Calculated properties

Compound	Symmetry	System	Method	DOS within ~0.2 eV of EF [states/eV per atom]	Largest on-site spin moment [μB]	Total energy referenced to the ferromagnetically initialised calculation [meV per V atom]	observed
VPt₃	P6₃/mmc, hexagonal	ferromagnetic (0001) sheets with alternating magnetization	HSE06	0.714	1.719	-39.02	VPt3 (phase not stated): ordered moment = 1 μB (for V, 1.7 K, atomically ordered)